Calculated properties

With r2SCAN, we obtain for Cu3Zn (P-6m2) a G-modulus of 42 GPa and a modulus of elasticity of 115 GPa.
Calculations on Co2CuGe2 (Pmma, No. 51) with r2SCAN yield a B0 of 175 GPa.